First-principles data

amorphous InGaZnO4 of low density (5.53 g/cm³), Ga atom (neighbours O at 1.84, 1.84, 1.89, 1.98 and 2.15 Å; nearest metal Zn at 3.03 Å; 2.56 Å from the defect) at interstitial H (charge +1; as a hydroxyl; nearest metals Zn at 2.4 Å, Ga at 2.6 Å, Ga at 2.6 Å, In at 3.1 Å and Zn at 3.2 Å) | LAK ΔSCF on r2SCAN geometries (remark: not checked against measurements; a learned potential made the glass; without the cell's charged background, about 0.2 eV higher per unit of positive charge) | Ga 2p core-level shift (CLS) from the mean Ga binding energy in the pristine film -0.08 eV
amorphous oxide with a metal composition of In:Ga:Zn = 2:1:2, metal with a share of the trapped electrons at an O vacancy holding one H (charge -1; with two electrons trapped on metals) | HSE06 ΔSCF on r2SCAN geometries (remark: not checked against measurements; a learned potential made the glass; without the cell's charged background, about 0.2 eV higher per unit of positive charge; most sites may ionize in a larger cell; some sites aren't minima in HSE06; some sites include a lasting rearrangement of the glass; most sites are probably less stable than at charge +1) | Ga 2p ⟨ΔEb⟩ over 5 Ga sites (zero at the mean Ga binding energy of the film without defects) -0.54 eV | lowest shift in Ga 2p core-electron binding energy (ΔCEBE) among 5 gallium sites, measured from the gallium mean in the defect-free film -0.68 eV | Ga 2p core-level binding energy shift relative to the Ga average in the defect-free film (maximum over 5 sites where the atom is Ga) -0.41 eV